DFT results

Formula, Symmetry, System, Theory, Remark, Result
alpha-quartz SiO2, P3221, "Mg on Si's site next to interstitial F, charge -2, spin 1/2, about C1 symmetry, nucleus: F with 1 Si at 1.77 Å and 1 Mg at 2.09 Å, part of the defect, 2.09 Å from the atom with the most spin", r2SCAN on HSE06 geometries, -, local spin population from Voronoi analysis 0.117 electrons
InGaZnO4 quenched into the amorphous state at 3 K ps⁻¹, -, "O atom (bonded to 3 Ga at 1.87 to 1.93 Å), sample 8, generated by quenching, no defect introduced", r2SCAN with semicore states, such values missed their lab check; a learned potential made the glass, NQCC C_Q for ¹⁷O 4.75 MHz
HfZrO4, "Pc, no. 7", "C at the O position (C_O), polar orthorhombic phase, Hf and Zr in alternate (001) planes, charge +2, on the O site with 2 Hf at 2.12 to 2.24 Å and 2 Zr at 2.15 to 2.26 Å, atom: Hf with 6 O at 2.03 to 2.27 Å and 1 C at 2.18 Å, 2.2 Å from the defect", r2SCAN ΔSCF, "such values missed their lab check, which had only other elements; the frozen core may make Hf's shifts 10 to 20% too large", Hf 4f core-electron binding energy shift (ΔCEBE) relative to the pristine lattice -0.51 eV; initial-state term of ΔEB(Hf 4f) (defective minus perfect crystal) -0.32 eV; final-state term of the Hf 4f CLS (referenced to the defect-free bulk) -0.19 eV
gaseous Ti(C5Me5)(NEtMe)3, -, -, PBE0-D3(BJ), -, molecular dipole moment 0.78 D; energy of the highest-lying occupied molecular orbital -5.12 eV; theoretical E_LUMO − E_HOMO 4.43 eV; zero-point vibrational correction 1458.1 kJ/mol; standard molar entropy at 298 K 785 J/(mol K); harmonic wavenumber of the strongest infrared band 2972 cm^-1
Al2O3/SiO2 on Si(001), -, mean line of the regular Si atoms inside the amorphous SiO2 on the channel's lower face in a stack, r2SCAN ΔSCF on HSE06 geometries, one small model of the interface; includes this model's interface dipole, binding-energy separation between the Si 2p core level and the VBM of Si (calibrated with one measured line) 103.06 eV
an antiparallel bilayer of WSe2 midway between AbA BaB and AbA CbC stacking, -, "sites lettered from the bottom, anions in capitals", DFT-LDA, not checked against measurements, total energy referenced to the AbA BaB-stacked structure 33.16 meV per unit cell; interlayer separation measured between the facing planes of atoms 3.261 Å
"ZrO2 (polar orthorhombic, Pca2_1) with Ce on 6.25% of cation sites, dopants filling adjacent cation planes in turn, the planes perpendicular to the orthorhombic c axis of the polar phase", -, "zero stress, Zr30Ce2O64 supercell, homogeneous polarization switching via the tetragonal phase", r2SCAN+rVV10, -, average relative displacement of anions and cations on polarization reversal 0.556 Å; path-averaged Z* per anion -1.96 e
Cu_2/m-HfO2(-111) (clean surface), -, "lowest-energy 2D structure, lying flat", r2SCAN+rVV10, -, d_min(Cu-Cu) in the cluster 2.27 Å; distance to the nearest surface O atom 1.97 Å; net Bader charge of the cluster 0.10 e; total Hirshfeld spin moment of the cluster 0.0 Bohr magnetons; cluster–substrate binding energy excluding the relaxation of the detached cluster (positive = bound) 2.76 eV
"SiMe3Cl adsorbed on Ge(100)-(2×1), with one Cl on each dimer atom", -, "coverage 0.78 per nm², intact", r2SCAN+rVV10, not checked against measurements, "adsorption energy, defined as E(adsorbate/surface) − E(surface) − E(free adsorbate) -0.30 eV"
gas-phase insertion pathway from SiH2Cl2 + SiH2 to SiH2ClSiH2Cl, -, -, r2SCAN-D4//ωB97X-D3(BJ), -, heat of reaction ΔH at 298 K -239.3 kJ/mol
"bilayer HfSe2 (parallel, AbC BcA stacking)", -, "atomic planes listed from the bottom, A/B/C for anions and a/b/c for cations", optB86b-vdW, not checked against measurements, E_VBM − E_vac (top side) -5.580 eV; conduction band minimum relative to the top vacuum level -5.222 eV
RhAl, "Pm-3m, no. 221", "(111) surface plane, topmost Al atom on the Al-terminated side of a relaxed 15.5 Å thick (1×1) slab, other side Rh-terminated, cleaved between planes 0.86 Å apart", r2SCAN meta-GGA, -, atomic displacement along the outward surface normal from the bulk-truncated position -0.10 Å; in-plane displacement from the bulk position 0.00 Å; QTAIM atomic charge 1.43 e; minimum Al-Rh distance 2.551 Å
gas-phase electron-impact dissociative ionization e + C2H6 → C2H5⁺ + H + 2e, -, parent molecule: ethane, ωB97M-V//ωB97X-D3(BJ), -, thermochemical onset at 0 K 12.26 eV
reaction TiF* + H* → Ti* + HF* on N/Ti-terminated TiN(100), -, -, harmonic transition-state theory on r2SCAN+rVV10//rev-vdW-DF2, the same calculation in rev-vdW-DF2 missed its lab check on barriers; a structure isn't fully relaxed; freeing the products takes more than this barrier; a reactant or product has no intact minimum, "log₁₀(k1/s⁻¹), forward step, per site with θ = 1 for each adsorbed reactant, T = 200 °C -10.6; log₁₀(k1/s⁻¹), forward step, per site with θ = 1 for each adsorbed reactant, T = 300 °C -6.4; log₁₀(k1/s⁻¹), forward step, per site with θ = 1 for each adsorbed reactant, T = 400 °C -3.5"
O vacancy with added F near the interface of La-doped HfO2/SiO2 on Si(001), -, "0.2 Å into the amorphous HfO2 from interface 2, the first interface of SiO2 with HfO2", HISS, one site in one model; shallow levels aren't counted, stable defect charge state q from VBM to CBM of Si 1 e
rutile TiO2 with 1 B for Ti and 1 F for O in 8 formula units, -, "lowest arrangement found, stress-free, space group P1, the ideal rutile cell's axes a ≤ b", DFT (PBEsol), "the same calculation in r2SCAN+rVV10 missed its lab check; the cell is polar, so this may be a frozen ferroelectric's response; undoped rutile TiO2 comes out much too soft", a-axis soft-mode frequency 76 cm^-1; b-axis soft-mode frequency 65 cm^-1; wavenumber of the soft transverse optical phonon polarised along c 138 cm^-1; a-axis soft-mode contribution normalized to the a-axis ionic dielectric constant 0.21; relative contribution of the soft mode to the lattice dielectric constant along b 0.12; ratio of the soft-mode dielectric strength to the ionic permittivity along c 0.31
an isolated pair of neutral Be and Fe atoms, -, "lowest electronic state found, relative to the separate atoms", scalar-relativistic LDA, not checked against measurements, interaction potential at an internuclear distance of 0.1 Å 7552.4 eV; interaction potential at an internuclear distance of 0.125 Å 5288.1 eV; interaction potential at an internuclear distance of 0.15 Å 3880.8 eV; interaction potential at an internuclear distance of 0.2 Å 2255.9 eV; interaction potential at an internuclear distance of 0.25 Å 1393.8 eV; interaction potential at an internuclear distance of 0.3 Å 904.4 eV
gas-phase dissociative electron attachment e⁻ + Zr(OMe)3(SMe) → Zr(OMe)2(SMe)⁻ + OCH3, -, -, ωB97M-V//ωB97X-D3(BJ), not checked against measurements, thermochemical onset at 0 K 4.48 eV
gaseous CoI⁺, -, "quartet, cation of: cobalt monoiodide", r2SCAN-D4//ωB97X-D3(BJ), "the doublet is spin-contaminated, so the true gap may differ much; an electronic state is unsure", ΔE_elec (doublet − quartet) 0.59 eV
dipolar dissociation (DD) channel e⁻ + BCl2(NSi2H6) → Cl⁻ + [BCl(NSi2H6)]⁺ + e⁻ (gas phase), -, -, ωB97M-V//ωB97X-D3(BJ), not checked against measurements, thermochemical onset at 0 K 7.70 eV
the gas-phase reaction Ru(Me-amd)2(CO)2 → Ru(Me-amd)2(CO) + CO, -, "Me-amd: N,N'-dimethylacetamidinate", RPBE//PBE0-D3(BJ), the same calculation in ωB97M-V missed its lab check, ΔH_rxn at 298 K 153.1 kJ/mol
GaAs, "F-43m, no. 216", "ordered substitutional alloy with Be occupying 1/8 of the Ga sites, neutral Ga7BeAs8 supercell, space group F-43m, uniaxial tension along [111], all other stress components relaxed", r2SCAN meta-GGA, -, deformation energy ΔE at 1% strain in tension 0.9 meV per atom; deformation energy ΔE at 2.5% strain in tension 5.2 meV per atom; deformation energy ΔE at 5% strain in tension 20.1 meV per atom; deformation energy ΔE at 7.5% strain in tension 44.2 meV per atom; deformation energy ΔE at 10% strain in tension 76.4 meV per atom; deformation energy ΔE at 12.5% strain in tension 114.9 meV per atom
a-Si3N4 surface bearing 4.3 NH2 groups and 4.3 NH groups per nm², -, "Mo(CO)6 adsorbed on a full inhibitor layer of 2,2,6,6-tetramethyl-3,5-heptanedione (enol) (bound by Hthd + NH2* → C11H19O2* + NH3; 1.7 per nm²), supercell area of 1.16 nm²", transition-state theory on r2SCAN+rVV10, not checked against measurements; one patch of a glass that a learned potential made; the slab has a lower form; with estimated vibrations, log10 of the molecular desorption rate constant in s⁻¹ at 150 °C 12.7
single copper adatom on the (110) surface of tungsten with half a monolayer of oxygen ordered (2×1) in threefold hollow sites, -, -, r2SCAN+rVV10, -, "adatom–W bond length (shortest) at the lowest-barrier diffusion transition state 2.46 Å; elevation above the unadsorbed surface's outermost atom at the activated state of the easiest hop 0.98 Å; Bader charge at the saddle point for the most favorable hop 0.03 e; abs(ms) of the adatom from Hirshfeld partitioning, saddle point of the lowest-barrier hop 0.00 Bohr magnetons"
clean Cu(111), -, "reaction Hf(NMe2)4 → C8H23HfN4* + H* (by C-H scission; Hf(NMe2)4 = tetrakis(dimethylamido)hafnium) at a full inhibitor layer of 1,3-dimethylimidazol-2-ylidene (bound by IMe → C5H7N2* + ½ H2; 3.4 per nm²), supercell area of 1.48 nm²", rev-vdW-DF2//r2SCAN+rVV10, "not checked against measurements; its electronic state is in doubt; the inhibitors move aside, over an unknown barrier", transition-state energy relative to the separated reactants 1.38 eV; energy barrier with respect to the adsorbed state 1.99 eV
fluorosilicate glass (SiOF) with 7 atomic percent fluorine (model composition Si36F8O68), -, "one Ne atom, at the transition state in the bottleneck of one simulation cell, centered 2.44 Å from the nearest atom of the unperturbed glass, shortest contact Ne···F 2.61 Å", r2SCAN+rVV10, "the glass is a bond-switching model; the top is approximate, as no saddle converged", highest harmonic frequency from the guest-only partial Hessian 180 cm^-1; 2nd highest harmonic frequency from the guest-only partial Hessian 100 cm^-1
IrSi, "Pnma, no. 62", "(102) surface plane, outer planes as cut: Ir/Si/Si/Ir at depths of 0.0/0.1/0.4/0.5 Å, axes: 5.6 × 3.3 × 6.3 Å", r2SCAN+rVV10//rev-vdW-DF2, not checked against measurements, γ_surf 2.9 J/m²
*Zn(C2H5)2F → *Zn(C2H5)2 + *F over Mo(110), -, -, optB88-vdW//rev-vdW-DF2, this method puts whole depositions too far uphill; a bond is so stretched that an adsorbate may be little more than its pieces, "surface reaction energy ΔE, each adsorbate in its own cell -0.24 eV"
wurtzite GaN, "P63mc, no. 186", "F-O pair (F_N–O_N), ground-state configuration in each charge state", DD-r2SCAN, the pair may not be bound; not checked against measurements, "defect relaxation volume in charge state +3 at EF = E_VBM 8.2 Å^3; relaxation volume (charge state +3, electron reservoir at the CBM) 26.3 Å^3; gradient of formation energy against tensile biaxial strain, (001) plane, charge +3, p-type limit (EF at VBM) -262 meV/%; strain derivative of the defect formation energy for uniaxial stress along [100] (tensile strain positive), charge state +3, EF at the VBM, minimum over defect orientations -92 meV/%; max ∂E_form/∂ε for [100] uniaxial stress, tension positive, maximum taken over orientations, charge state q = +3, εF = VBM -85 meV/%"
polar orthorhombic (space group No. 29) ZrO2 co-substituted with La (6.25% of cation sites) and Ti (3.12% of cation sites) plus compensating O-site vacancies (1.56% of O sites), -, "zero stress, single Zr29La2TiO63 SQS, homogeneous polarization switching via Pbcm, O ions crossing the cation planes", r2SCAN+rVV10, -, average relative displacement of anions and cations on polarization reversal 0.715 Å; path-averaged Z* per anion -2.02 e
InSb, F-43m, "slip by 1/2[1-10] on (111), in the shuffle set, under 3% compressive strain along the plane's normal, counting the work against that constant stress", PBEsol on r2SCAN geometries, not checked against measurements, unstable stacking fault energy γ_usf with relaxation only normal to the slip plane 595 mJ/m²
"aqueous conversion of [NiF3(OH)(H2O)2]²⁻ (distorted octahedral, triplet) to [NiF3(OH)(H2O)]²⁻ (square pyramidal, triplet)", -, water gained or lost referenced to the liquid, r2SCAN-D4/SMD//B3LYP-D4 with no outer waters, not checked against measurements; a species may have a lower form, standard Gibbs free energy change at 25 °C 5.1 kJ/mol